Compound; Symmetry; Case; Method; Result
Tl2NiSnTe4; No. 121; -; LDA; "DOS within ~0.2 eV of EF 0.840 states/eV per atom; spin polarization near the Fermi level -3.32 %; maximum spin magnetic moment on a single atom 0.073 μ_B"
CdNi3O4; C2/m; +1.5% shear strain between [100] and [001]; PBE; net spin moment 0.00 Bohr magnetons per atom